Formula & System & Method & Remark & Atoms-in-molecules (AIM) charge on O in the ground state [e] & Final-state Bader charge of O, including the core-hole charge [e] \\
\hline
non-crystalline InGaZnO$_{4}$ carrying 6.9 OH per nm² of surface & surface O atom (bonded to H and Ga, and to In of the adsorbate; donating an H bond to O; 1.7 Å below the adsorbate-free surface's top heavy atom) beside the adsorbed product of the step O-In(NMe2)2* + H2O → O-In(NMe2)(OH)* + HNMe2 (earlier: In(NMe2)3 monomer binds at O-H and loses NMe2 as HNMe2), areal coverage of 0.86 per square nanometer & r2SCAN on r2SCAN+rVV10 geometries & one small patch, and a learned potential made the glass; the surface is metastable, as it has a lower form; the product may have lower forms & -1.34 & -0.85 \\